First-principles data

Q: What does r2SCAN give for an In atom (bonded to 4 O at 2.04 to 2.13 Å) in low-density a-InGaZnO4 (ρ = 5.53 g/cm³) (quenched sample no. 3, free of defects) (remark: such values missed their lab check, which had only other elements; a learned potential made the glass)?
A: The ¹¹⁵In NQCC (C_Q) is -200 MHz and the electric field gradient asymmetry parameter is 0.67.